Simulation summary

- ordered Hf0.5Ti0.5NbO4 (Cmm2), +3% (010) biaxial strain: LAK theoretical E_gap 0.00 eV
- LiGaGe (P63mc): PBE+D3(BJ) theoretical E_gap 0.00 eV